According to r²SCAN, oxovanadium(IV) sulfate (VO(SO4)) (P21/c) has a modulus of elasticity in shear of 53 GPa and a tensile modulus of 119 GPa.
At the r2SCAN+rVV10 level, K2SnP2 (Ibam) shows a modulus of elasticity in shear of 9.5 GPa and a tensile modulus of 25.4 GPa.